First-principles data

When a Ga atom (bonded to 5 O; to 4 O without the defect; 3.78 Å from the defect) at an O vacancy (charge 0; the missing O was bonded to 2 In and 1 Zn; nearest metals In at 1.6 Å, In at 1.7 Å, Zn at 2.2 Å, Ga at 3.2 Å and Zn at 3.3 Å) in low-density a-InGaZnO4 model with ρ = 5.24 g·cm⁻³ is calculated with LAK on r2SCAN geometries (remark: such values missed their lab check; a learned potential made the glass), the NQCC C_Q for Ga-71 is 18.4 MHz.